Simulation summary

LaCuGe [P-6m2], on the lattice of UCuGe by GGA-PBEsol → density of states within about 0.2 eV of the Fermi level 0.612 states/eV per atom, mean Fermi velocity 3.320 10⁵ m/s
CsICl₆ [R-3, #148] by HSE → calculated smallest direct gap 3.351 eV, median energy of the optical transitions 5.856 eV